## GaP, oxygen-on-phosphorus substitution paired with a magnesium-on-gallium substitution, charge -2, atom: P with 3 Ga at 2.32 to 2.34 Å and 1 Mg at 2.58 Å, 2.6 Å from the defect
HSE06 ΔSCF on r2SCAN geometries results
remark: such values missed their lab check, which had only other elements; one k-point can split like atoms by about 0.3 eV
ΔEB(P 2p) relative to the perfect crystal: -1.09 eV